According to HISS, the (100) facet of Ga5As3Sb2 in I-4m2 (6.2 Å thin film) has a computed smallest direct gap of 1.126 eV. Experiment gives GaAs0.6Sb0.4 (alloy, F-43m) a band gap of 0.95 eV (298 K, E0 transition; flash-evaporated films and bulk samples, optical measurement).

At the r2SCAN level, the (110) facet of In6Ga2Bi in C2/m (8.5 Å thin film) (remark: doubtful: it includes the strain energy of another functional's geometry) shows a surface energy of 0.30 J/m².

At the PBEsol level, the (010) facet of Cu2GeS2Se in Imm2 (22.4 Å thin film) shows a work function of 4.65 eV.

At the r2SCAN+SOC level, ZrNiGe in P4/nmm shows a density of states within about 0.4 eV of the Fermi level of 0.561 states/eV per atom.

According to HSE06, a (10-10) film of GdPdAl (about 12 Å thick, with Sc for the outermost Gd) has a work function of 3.40 eV.

At the PBEsol level, Pt3Ni4 in R-3m shows a formation energy of 0.07 eV per atom.

At the r2SCAN level, AgCu7 in I4/mmm shows a lattice constant a of 3.673 Å, a lattice constant c of 14.45 Å, a density of 9.414 g/cm³, a mean distance to the nearest neighbour of 2.532 Å and a shortest distance between two atoms of 2.511 Å.

According to LDA, a V(Sn)^× center in CdSnAs2 in P-4m2 (32-atom cell, μi = μi(pure element)) (remark: doubtful) has a formation energy of 2.74 eV.

At the HSE06 level, the (010) facet of NbW in Cmmm (11.3 Å thin film) shows a density of states within about 0.2 eV of the Fermi level of 0.595 states/eV per atom.

According to PBEsol+DMFT, the (100) surface of VNbO4 in Cmm2 (6.6 Å film) has a largest lasting moment of a d shell in the paramagnet of 1.581 μB, a largest instantaneous moment of a d shell of 2.083 μB and a mass enhancement of the quasiparticles of 3.598.

At the HSE06 level, a Ca(Sr) center in B1 SrO (1 in every 16 substituted) shows a computed widest gap near the Fermi level of 4.787 eV and a computed gap between filled and empty levels of 4.787 eV. In the lab, undoped SrO (Fm-3m) shows a band gap of 5.77 eV.

According to PBEsol, the (100) facet of MnPt7Si2 in I4/mmm (7.9 Å thin film) (remark: not the ground state) has a work function of 5.19 eV.

According to HISS, a V(Sc)^× center in Sc3Pd2NiSn3 in P-62m (27-atom host supercell) has a density of states within about 0.4 eV of the Fermi level of 0.310 states/eV per atom.

At the HISS level, the (001) facet of pyrite PdN2 in Pa-3 (7.3 Å thin film) shows an ionization potential of 4.63 eV.

According to PBEsol+DMFT, KLiTiCrSe4 in P2/m has a largest lasting moment of a d shell in the paramagnet of 3.286 μB and a largest instantaneous moment of a d shell of 3.490 μB.

According to r2SCAN, SrMg5S6 in C2/m has a hole mass (harmonic mean over directions) of 0.550 m_e.